{"compound": "NiSe2", "space_group": "P-3m1", "method": "r2SCAN", "remark": "doubtful: it includes the strain energy of another functional's geometry", "energy relative to the pyrite structure [meV/atom]": -68.61}